DFT results

- indium zinc oxide (amorphous, 5 In per 1 Zn), O atom (bonded to 4 In at 2.11 to 2.25 Å), defect-free, melt-quenched sample 2: r²SCAN with semicore states (remark: such values missed their lab check; a learned potential made the glass) nuclear quadrupole coupling constant C_Q of ¹⁷O 1.47 MHz
- hydroxylated monoclinic (-111) ZrO2 with surface densities of 2.3 × 10¹⁴ cm⁻² terminal OH, 2.3 × 10¹⁴ cm⁻² bridging OH and 2.3 × 10¹⁴ cm⁻² H2O, surface O atom (bonded to 2 H and Zr; donating an H bond to O; level with the surface's top heavy atom; one of 3 alike): r²SCAN on r²SCAN+rVV10 geometries ground-state Bader charge of O -1.33 e, Bader charge on O in the core-hole state, including the charge of the hole -0.89 e